Computed values

At the SevenNet-0 (machine-learned potential) level, TiMoC(100) (space group I-4m2, tetragonal) (8.5 Å film) shows a surface energy of 2.03 J/m2.
At the revPBE level, CsRbK2Se6 (space group Cm) (remark: doubtful: it includes the strain energy of another functional's geometry) shows an energy of mixing from RbKSe3 and CsKSe3 in the P1 structure of -3.844 meV/atom.
According to PBE, ordered Cd0.4Hg0.4Zn0.2Te(11-20) (space group R3m, rhombohedral) (6.9 Å film) has an ionization potential of 5.14 eV.
According to PBE, MoRu(11-20) (space group P-6m2, hexagonal) (5.5 Å film) (remark: doubtful: it includes the strain energy of another functional's geometry) has a surface energy of 2.70 J/m2.